* A15 GaV₃: MACE-MPA-0 (machine-learned potential) energy of formation -0.19 eV per atom
* Ge₂Pd in Pnnm, #58: LDA energy of formation -0.30 eV per atom
* InNi₃Si₂ in P6/mmm, #191: LDA energy of formation -0.43 eV per atom
* ordered ZnSe₀.₅Te₀.₅ in I4̄2d, #122: r2SCAN+D3(BJ)+SOC energy of formation -0.66 eV per atom
* LaO₂Sc in R3̄m, #166: PBEsol energy of formation -2.89 eV per atom
* Al3Zn2Sn in P4/mmm: r2SCAN+SOC energy of formation 0.18 eV per atom
* ordered Mg₀.₂₅Cd₀.₇₅Se in P4̄3m, #215: r2SCAN+D3(BJ)-ATM energy of formation -0.92 eV per atom
* AlFe₂La in R3̄m, #166: r2SCAN energy of formation -0.04 eV per atom
* C₂N₂Nb₃Ti in I4/mmm, #139: PET-MAD-S 1.6 (machine-learned potential) energy of formation -1.10 eV per atom
* Br₄CaK₂ in C2/m, #12: optB86b-vdW (remark: doubtful: it includes the strain energy of another functional's geometry) energy of formation -2.16 eV per atom
* BiFS in P6₃mc, #186: PBEsol+SOC energy of formation -1.19 eV per atom
* ordered Cd₀.₂Hg₀.₄Zn₀.₄Se in R3m, #160: r2SCAN energy of formation -0.56 eV per atom
* Hg3ZnSe2Te2 in Pmm2: PET-OMat-S (machine-learned potential) energy of formation -0.26 eV per atom
* AgAsMgO₄ in Cmcm, #63: vdW-DF-cx energy of formation -1.56 eV per atom
* MgPdTe in F4̄3m, #216: r2SCAN energy of formation -0.75 eV per atom
* PS₂Y₃ in Immm, #71: r2SCAN energy of formation -2.23 eV per atom